DFT-r2SCAN predicts that 1T-NbS2 (space group P-3m1) has a ρ_calc of 4.27 g/cm³, a signed distance to the hull of all other phases (positive above) of 44 meV/atom, a cohesive energy of 5.28 eV atom⁻¹ and a density of states at the Fermi energy of 0.67 per eV per atom. In the lab, NbS2 (phase not stated) shows a density of 4.4 g/cm³ and a cohesive energy of 5.68 eV per atom.
r2SCAN+rVV10 gives orthorhombic strontium digermanide a ρ_calc of 4.85 g/cm³, a signed distance to the hull of all other phases (positive above) of 24 meV/atom and a cohesive energy of 3.93 eV atom⁻¹.